DFT results

At the HSE06 hybrid DFT level, Rb3(B12H12)I (space group R-3m) shows a computed minimum direct band gap of 5.80 eV, a computed fundamental gap including spin–orbit effects of 5.53 eV and a computed lowest direct energy gap with spin–orbit effects of 5.54 eV.
According to HSE06 hybrid DFT, BaCaAgBi (space group F4̄3m) has a computed minimum direct band gap of 0.61 eV, a computed fundamental gap including spin–orbit effects of 0.11 eV and a computed lowest direct energy gap with spin–orbit effects of 0.48 eV.
At the HSE06 hybrid DFT level, TlS₂O₆F₂ (space group P3̄) shows a computed minimum direct band gap of 1.39 eV.
According to r2SCAN+rVV10, gamma-CaCl₂·4H₂O has a computed minimum direct band gap of 5.95 eV.